r2SCAN+rVV10 run on As2TeS2 in P21/c finished: formation energy = -0.09 eV/atom
r²SCAN run on V3Pd5Cu in Imm2 finished: formation energy = -0.27 eV/atom
HSE06 run on BaPdAl2O5 in Cmcm finished: formation energy = -2.53 eV/atom
r²SCAN run on VRe2Mn in Fm-3m finished: formation energy = -0.14 eV/atom
r2SCAN+U run on LaLuCu2O6 in Pmn21 finished: formation energy = -2.23 eV/atom
r2SCAN+rVV10 run on ScIn3S6 in I41md finished: formation energy = -1.11 eV/atom
r²SCAN run on ordered Hf0.5Zr0.5O in P-6 finished: formation energy = -2.85 eV/atom
r2SCAN+rVV10 run on LaRuF7 in P21/c finished: formation energy = -3.10 eV/atom
r²SCAN run on Ba3YInSb4 in P63mc finished: formation energy = -0.96 eV/atom
r²SCAN run on SrTiNb2N5 in Cmcm finished: formation energy = -1.34 eV/atom
r2SCAN+rVV10 run on ThZr2Se3S3 in C2/m finished: formation energy = -1.79 eV/atom
r2SCAN+rVV10 run on NiHfTe4 in P-3m1 finished: formation energy = -0.61 eV/atom